Simulation summary

- bilayer of BiTeCl (Te-Bi-Cl from the bottom) sliding from AbC AbC to AbC BcA stacking, bottom-up stacking notation, uppercase anions: r2SCAN+rVV10 (remark: not checked against measurements) E$_b$ for sliding from AbC BcA stacking 20.24 meV per unit cell, peak interlayer shear stress out of AbC AbC stacking 279 MPa